First-principles data

[r2SCAN] TlBiSe2 (space group R-3m), element: Se: mean Se 3d5/2 core-level shift due to screening = 0.06 eV